Simulation summary

We ran PBE+D3 on the (0 1 0) surface plane of monoclinic InGa2Al2As5 in Cm, No. 8 (6.2 Å slab) and found that its ionisation energy is 5.15 eV. When the (1 0 0) surface plane of tetragonal CdZn2S3 in I-4m2, No. 119 (5.9 Å slab) is calculated with DFT (PBE), the ionisation energy is 5.87 eV.